Computed values

| formula | system | theory | remark | E_seg at the most stable site vs. the same site type in bulk NiSi (negative if bound) [eV] |
|---|---|---|---|---|
| (101) twin boundary in MnP-type NiSi with interstitial fluorine | 0.99 solute atoms/nm² | DFT (PBEsol) | not checked against measurements; a lower structure may exist | -1.98 |